Compound, System, Method, Remark, Quadrupole coupling C_Q of ¹⁷O [MHz], Field-gradient asymmetry η
amorphous InGaZnO4, "O atom (bonded to 3 In and 1 Ga; 3.72 Å from the defect) at interstitial H (charge -1; as a hydroxyl; nearest metals In at 2.4 Å, Zn at 2.5 Å, Ga at 2.6 Å, Zn at 2.9 Å and In at 3.0 Å)", r²SCAN, "such values missed their lab check; a learned potential made the glass; the structure isn't a minimum in HSE06; it may ionize in a larger cell; metals trap two of the electrons, and in HSE06 such forms are almost never as stable as charge +1", -4.15, 0.40